amorphous SiO₂ with a free OH density of 1.4 nm⁻², etch step (*O)SiF3 + HF(g) + NH3(g) → *OH + NH3(g) + SiF4(g) (HF breaking the last Si-O back bond, with NH3 as the proton's relay; once the site has reacted with 2 HF), initial d(Si-F) = 1.56, 1.57, 1.58 Å and d(Si-O) = 1.59 Å at the reacting Si, 1.59 Å bond broken, cell area 1.45 nm² / HSE06-D3(BJ)//r²SCAN+rVV10 (remark: one patch of a glass that a learned potential made; one site of one small amorphous model; the surface is metastable, as it has a lower form) / calculated initial thin-slab band gap including surface states: 7.06 eV / highest occupied level of the slab relative to the vacuum level before reaction: -9.25 eV / slab LUMO energy vs. vacuum before the reaction step: -2.19 eV / calculated post-step slab gap (thin slab, incl. surface states, free of gaseous products): 7.05 eV / E_HOMO − E_vac of the slab (after the step, any gaseous product desorbed): -8.95 eV / lowest unoccupied orbital energy ε_LUMO of the slab relative to E_vac (post-step, any volatile product removed): -1.90 eV
hydrogen-passivated Si(100)-2×1 surface with one H bonded to each dimer Si atom, reaction Si-H* + Pt(acac)2 → Si-Pt(acac)* + Hacac (ligand exchange on a hydrogen-ended surface), slab area 1.18 nm² per cell / HSE06-D3(BJ)//r²SCAN+rVV10 (remark: its k-points omit Γ, so the gap may be too wide) / calculated band gap of the thin slab before the reaction step (surface states included): 2.12 eV / highest occupied level of the slab relative to the vacuum level before the reaction: -5.50 eV / energy of the slab's lowest unoccupied state relative to the vacuum level before reaction: -3.38 eV / calculated E_LUMO − E_HOMO of the thin slab after the step (surface states counted, any volatile product removed): 1.92 eV / E_HOMO − E_vac of the slab after the reaction step with any gaseous product removed: -4.70 eV / lowest unoccupied eigenvalue of the final-state slab (E_vac = 0, any gas-phase product removed): -2.78 eV